Calculated properties

[r2SCAN molecular dynamics] HfO2, primary knock-on hafnium atom, monoclinic baddeleyite, a < b < c, β = 99°, bonded to 7 O, 192-atom supercell at 0 K, recoil about 3° off a bond axis, pointing towards that neighbour, 3° from pointing at a bonded neighbour, 112° from the c axis, impact parameter 0.2 Å to the O atom 2.0 Å ahead, single trajectory at 51.4 eV recoil energy: kinetic energy of the primary knock-on atom at 92.81 fs = 0.63 eV, kinetic energy of the primary knock-on atom at 139.21 fs = 0.44 eV, kinetic energy of the primary knock-on atom at 206.61 fs = 0.23 eV, kinetic energy of the primary knock-on atom at 311.6 fs = 0.50 eV, kinetic energy of the primary knock-on atom at 465.35 fs = 0.50 eV, kinetic energy of the primary knock-on atom at 694.09 fs = 0.01 eV